- molybdenite (molybdenum disulfide) in #194, Ta–vacancy complex (Ta_Mo–V_S), 2H polytype, at the measured lattice, charge -1, atom: Ta with 5 S at 2.41 to 2.43 Å and 2 Mo at 3.08 Å, part of the defect: PBEsol ΔSCF on r2SCAN geometries (remark: such values missed their lab check, which had only other elements; the frozen core may make Ta's shifts 10 to 20% too large) Ta 4f core-level shift with respect to Ta_Mo in the -1 charge state 0.06 eV